Simulation summary

Crystal, System, Functional, Remark, log10 of the high-pressure-limit rate constant (cm³ molecule⁻¹ s⁻¹) at 100 °C, log10 of the high-pressure-limit rate constant (cm³ molecule⁻¹ s⁻¹) at 200 °C, log10 of the high-pressure-limit rate constant (cm³ molecule⁻¹ s⁻¹) at 300 °C, log10 of the high-pressure-limit rate constant (cm³ molecule⁻¹ s⁻¹) at 400 °C
bimolecular gas-phase exchange W(CH3)6 + SiH2Cl2 → W(CH3)5Cl + SiH2ClCH3, -, transition-state theory with Eckart tunneling on r2SCAN-D4//ωB97X-D3(BJ), not checked against measurements, -35.6, -31.5, -28.9, -26.9
gas-phase oxidative addition Ru(cod)(CO)2 + CH4 → RuH(CH3)(cod)(CO)2, "cod: 1,5-cyclooctadiene", transition-state theory with Eckart tunneling on r2SCAN-D4//ωB97X-D3(BJ), the same calculation in ωB97M-V missed its lab check on rates; may be far slower at low pressure, -23.3, -21.3, -19.9, -18.9
reaction InF3(g) + SiH2Cl2(g) → In(SiHCl2)F2(g) + HF(g), -, transition-state theory with Eckart tunneling on PBE0-D3(BJ)//ωB97X-D3(BJ), not checked against measurements, -24.2, -22.0, -20.6, -19.5
gas-phase protolysis Ta((CH3)3CN)(N(CH3)2)3 + (CH3)3CNH2 → Ta((CH3)3CNH)((CH3)3CN)(N(CH3)2)2 + HN(CH3)2, -, transition-state theory with Eckart tunneling on PW6B95-D3(BJ)//ωB97X-D3(BJ), the same calculation in ωB97M-V missed its lab check on rates, -18.4, -18.0, -17.6, -17.4
the gas-phase protolysis BCl(NH2)2 + NH3 → B(NH2)3 + HCl, -, transition-state theory with Eckart tunneling on ωB97M-V//ωB97X-D3(BJ), this method missed its lab check on rates, -19.7, -18.4, -17.5, -16.8
protonolysis reaction SiHCl2N(CH3)2(g) + HCl(g) → SiCl3N(CH3)2(g) + H2(g), -, transition-state theory with Eckart tunneling on CCSD(T)//ωB97X-D3(BJ), the same calculation in ωB97M-V missed its lab check on rates, -36.5, -31.7, -28.5, -26.2
insertion channel of the gas-phase SiF2 + SiCl(CH3)3 reaction leading to CH3SiCl(CH3)SiF2CH3, -, transition-state theory with Eckart tunneling on CCSD(T)//ωB97X-D3(BJ), the same calculation in ωB97M-V missed its lab check on rates; may be far slower at low pressure, -36.6, -32.0, -29.0, -26.8
protonolysis reaction Al(C2H5)(NH2)2(g) + NH3(g) → Al(NH2)3(g) + C2H6(g), -, transition-state theory with Eckart tunneling on ωB97M-V//ωB97X-D3(BJ), this method missed its lab check on rates, -19.4, -18.2, -17.3, -16.6